First-principles data

We ran r²SCAN on YIn4N5 (I-4m2) and found that its heat of formation is -0.39 eV/atom.
When Pb3Sn3S4Se2 (P3m1) is calculated with PET-OMat-S (machine-learned potential), the heat of formation is -0.49 eV/atom.
We ran GGA-PBEsol on VMnIrPt (Pmmm) (remark: doubtful) and found that its heat of formation is -0.45 eV/atom.
When Li2MgTiSe4 (I-4) is calculated with HSE, the heat of formation is -1.30 eV/atom.
We ran r²SCAN on Zr3IrCoNiAl3 (P-6) and found that its heat of formation is -0.75 eV/atom.
When Al3P2Sb (Cm) is calculated with r²SCAN, the heat of formation is -0.52 eV/atom.
When HgZn5Se6 (C222) is calculated with PBEsol+D3 (remark: doubtful: it includes the strain energy of another functional's geometry), the heat of formation is -0.49 eV/atom.
When Cs3Rb2CuSb2 (R-3m) is calculated with GGA-PBEsol, the heat of formation is -0.36 eV/atom.
We ran r²SCAN on Ba4SiGeO4Se4 (Pm) and found that its heat of formation is -2.30 eV/atom.
We ran vdW-DF2 on Cs3RbCu2P2 (Pm) and found that its heat of formation is -0.52 eV/atom.
We ran HSE on CaHfN2 (I41/amd) and found that its heat of formation is -1.53 eV/atom.
We ran GGA-PBEsol on ordered CGe0.5Si3.5 (R3m) and found that its heat of formation is 0.30 eV/atom.
We ran AM05 on CuYIn (P63/mmc) and found that its heat of formation is -0.38 eV/atom.
We ran AM05 on CaSc3 (P-6m2) and found that its heat of formation is 0.12 eV/atom.
We ran GGA-PBEsol on YCuS2 (P3m1) and found that its heat of formation is -1.44 eV/atom.
When YSc4GaN6 (Pmmm) is calculated with GGA-PBEsol, the heat of formation is -1.64 eV/atom.
We ran DFT-LDA on Ca4Zn2NiRu3 (Cm) (remark: doubtful: it includes the strain energy of another functional's geometry) and found that its heat of formation is -0.07 eV/atom.
We ran MACE-MPA-0 (machine-learned potential) on Fe2AlB2 MAB phase and found that its heat of formation is -0.43 eV/atom.
We ran r²SCAN on MgGa2SiO6 (I4/m) and found that its heat of formation is -2.01 eV/atom.
When PtZn2Ga (P4/mmm) is calculated with r²SCAN, the heat of formation is -0.35 eV/atom.
When Hf3CN2 (Immm) is calculated with MACE-MPA-0 (machine-learned potential), the heat of formation is -1.62 eV/atom.
We ran GGA-PBEsol on AgIrS2 (R-3m) and found that its heat of formation is -0.31 eV/atom.
When Ni5Ge (Cmmm) is calculated with GGA-PBEsol, the heat of formation is -0.20 eV/atom.
We ran r2SCAN+SOC on Pd2Ge (P4/nmm) and found that its heat of formation is -0.48 eV/atom.
When CdZnSSe (P-4m2) is calculated with GGA-PBEsol, the heat of formation is -0.66 eV/atom.
When InGaAsSb (P21/m) is calculated with HSE, the heat of formation is 0.00 eV/atom.
We ran BEEF-vdW on BaIn2Se4 (I422) and found that its heat of formation is -1.04 eV/atom.
We ran r²SCAN on Sr2N2Cl (C2/c) and found that its heat of formation is -1.38 eV/atom.
We ran HSE on RbLiTiF6 (P312) and found that its heat of formation is -3.42 eV/atom.
When Ba6MgZnSe8 (R32) is calculated with GGA-PBEsol, the heat of formation is -1.74 eV/atom.
When Mg2Zn3S5 (Imm2) is calculated with HSE (remark: doubtful: it includes the strain energy of another functional's geometry), the heat of formation is -1.20 eV/atom.
We ran HSE on As4Te3 (R-3m) and found that its heat of formation is 0.06 eV/atom.